{"compound": "(101)-oriented FeLa2BaS5 surface", "space_group": "No. 140", "system": "half a plane of S termination above La, from the bulk band edges", "method": "r²SCAN", "electron affinity χ [eV]": 4.03}
{"compound": "Si2N2O", "space_group": "Cmc21", "system": "vacancy of O next to interstitial H", "method": "HSE", "remark": "v_O–H_i(+3) is lower with its parts further apart", "metastable transition level ε(+3/+2) measured from the VBM [eV]": 0.65, "metastable transition level ε(+3/+2) measured down from the CBM [eV]": 5.96}